Ce-doped antipolar orthorhombic ZrO2 (Pbca, 6.25% cation substitution, dopants filling neighboring cation planes one after another, planes normal to the polar-phase b axis), fully relaxed Zr30Ce2O64 supercell / DFT (LDA) / smallest pseudocubic lattice constant: 5.016 Å / intermediate axis length of the pseudocubic unit cell: 5.054 Å / long-axis lattice parameter of the pseudocubic cell: 5.227 Å
polar Pca2₁ phase of Hf0.5Zr0.5O2 with 3.12 cat.% Mg and compensating vacancies on 1.56% of O sites, epitaxially strained to the (111) plane of the polar phase at +2% biaxial strain, in its own lowest-energy orientation, single Zr16Hf15MgO63 SQS / DFT-r2SCAN (remark: not checked against measurements) / smallest pseudocubic lattice constant: 5.095 Å / intermediate axis length of the pseudocubic unit cell: 5.117 Å / long-axis lattice parameter of the pseudocubic cell: 5.311 Å
tetragonal (P42/nmc) HfO2 doped with 6.25 at.% Ti (cation basis), epitaxially strained to the (001) plane of the polar phase at -2% biaxial strain, in its own lowest-energy orientation, single Hf30Ti2O64 SQS / DFT (LDA) (remark: not checked against measurements; the tetragonal cell is distorted, and is tetragonal only on average) / smallest pseudocubic lattice constant: 4.859 Å / intermediate axis length of the pseudocubic unit cell: 5.067 Å / long-axis lattice parameter of the pseudocubic cell: 5.174 Å
Hf0.5Zr0.5O2 in the monoclinic P21/c structure with 3.12% O-site vacancies, uncompensated, zero pressure, one Hf16Zr16O62 SQS / DFT-PBEsol (remark: not checked against measurements) / smallest pseudocubic lattice constant: 5.102 Å / intermediate axis length of the pseudocubic unit cell: 5.200 Å / long-axis lattice parameter of the pseudocubic cell: 5.258 Å
6.25 cat% Y-doped t-ZrO2 (P42/nmc) with charge-compensating vacancies on 1.56% of the oxygen sites and dopants filling, one after another, neighboring cation layers normal to the polar-phase b axis, fully relaxed Zr30Y2O63 supercell / DFT (LDA) / smallest pseudocubic lattice constant: 5.048 Å / intermediate axis length of the pseudocubic unit cell: 5.050 Å / long-axis lattice parameter of the pseudocubic cell: 5.100 Å
vacancy-compensated Mg-doped HfO2 in the antipolar Pbca structure, 3.12% Mg on cation sites, 1.56% V_O on O sites, epitaxially strained to the (111) plane of the polar phase at -1% biaxial strain, in its own lowest-energy orientation, single Hf31MgO63 SQS / DFT (LDA) (remark: not checked against measurements) / smallest pseudocubic lattice constant: 4.940 Å / intermediate axis length of the pseudocubic unit cell: 4.994 Å / long-axis lattice parameter of the pseudocubic cell: 5.157 Å
P21/c ZrO2 with 12.5% of the cations replaced by Gd, charge-balanced by O vacancies at 3.12% site concentration, epitaxially strained to the (001) plane of the polar phase at 0% biaxial strain, in its own lowest-energy orientation, single Zr28Gd4O62 SQS / r2SCAN+rVV10 (remark: not checked against measurements) / smallest pseudocubic lattice constant: 5.110 Å / intermediate axis length of the pseudocubic unit cell: 5.293 Å / long-axis lattice parameter of the pseudocubic cell: 5.328 Å
non-polar orthorhombic HfO2 (space group Pbcn) doped with 18.8 cat.% Fe and charge-balanced by oxygen vacancies on 4.69% of oxygen sites, zero pressure, one Hf26Fe6O61 SQS / DFT-PBEsol (remark: not checked against measurements) / smallest pseudocubic lattice constant: 4.872 Å / intermediate axis length of the pseudocubic unit cell: 5.174 Å / long-axis lattice parameter of the pseudocubic cell: 5.678 Å